HSE06 hybrid DFT gives bismuth-site tin (next to 2 S and 4 Te) in a sheet of Bi₂Sb₄S₄Te₅ (1 of 4 replaced) (remark: doubtful) a cell spin magnetic moment of 1 μB.
vdW-DF2 gives the (010) surface of Rb2ZnGe (space group Cmcm) (19.6 Å film) (remark: doubtful: it includes the strain energy of another functional's geometry) an E_surf of 0.5 J m⁻².
r2SCAN meta-GGA predicts that zirconium-site lutetium in monoclinic zirconium oxide (12.5% Lu substitution) has a lattice parameter a of 5.223 Å, a lattice parameter b of 5.225 Å, a length of lattice vector c of 5.345 Å, an average distance from the dopant site to its 7 nearest neighbors of 2.242 Å and a change in cell volume per atom of 1.456 %.
r²SCAN-L gives a neutral vacancy on the copper sublattice in Al₉Cu₂Ir (space group P4/mmm, no. 123) (48-atom simulation cell) a DOS within ~0.4 eV of E_F of 0.335 states/eV per atom.
r2SCAN meta-GGA predicts that the (110) facet of Zn₂PdCo (space group P4/mmm, no. 123) (film thickness 8.2 Å) has a DOS within ~0.2 eV of E_F of 0.532 states/eV per atom, a spin polarization around the Fermi energy of -21.66 % and a highest spin moment of any atom of 1.969 μB.
r2SCAN meta-GGA predicts that a neutral vacancy on the barium sublattice in In₃ZnBa (space group I4mm, no. 107) (25-atom simulation cell) has a mean radial shift ⟨Δr⟩ of the defect's first neighbours (negative if inward) of -0.034 Å and a displacement d_max of the most displaced host atom of 0.091 Å.
PBE0 gives Zn₃CdS₂Te₂ (space group P3m1, no. 156) a calculated largest E_g near the Fermi energy of 1.969 eV and a calculated ε(lowest unoccupied) − ε(highest occupied) of 1.969 eV.
GGA-PBEsol predicts that the (112̄0) facet of PtGdP (space group P6̄m2, no. 187) (film thickness 8.2 Å) has an electron work function of 3.9 eV.
DD-r²SCANH predicts that NbCa₂N₃ (space group C2/c, no. 15) has a calculated E_g of 2.3 eV.
GGA-PBEsol predicts that a neutral vacancy on the oxygen sublattice (next to 2 Co) in TaCo₂LaBa₂O₈ (space group P4/mmm, no. 123) (28-atom simulation cell) has a DOS within ~0.4 eV of E_F of 0.428 states/eV per atom, a spin polarization around the Fermi energy of -74.59 %, a cell spin magnetic moment of 8.29 μB and a highest spin moment of any atom of 1.931 μB.
AM05 predicts that Au₃Sr (space group R3̄m, no. 166) has a ΔE_f of -0.5 eV per atom.
r2SCAN meta-GGA gives niobium-site scandium (6-fold site) in NbSeO₅ (space group P1, no. 1) (1 of 4 replaced) a calculated largest E_g near the Fermi energy of 2.811 eV and a calculated ε(lowest unoccupied) − ε(highest occupied) of 2.811 eV.
DFT-LDA gives the (110) facet of GaRu₂W (space group P4/mmm, no. 123) (film thickness 6.3 Å) a DOS within ~0.2 eV of E_F of 0.916 states/eV per atom.
r2SCAN meta-GGA gives the (11-20) surface of Ga4NP2As (space group P3m1) (9.3 Å film) (remark: doubtful: the reference from which the result counts may be unsound) an E_surf of 0.3 J m⁻².
r2SCAN meta-GGA predicts that the (001) surface of LuBiO4 (space group P21/c) (7.6 Å film) has a CBM depth below vacuum of 5.8 eV.
HSE12 predicts that the (010) facet of AlIn₂P₃ (space group Cm, no. 8) (film thickness 12.2 Å) has a CBM depth below vacuum of 3.9 eV.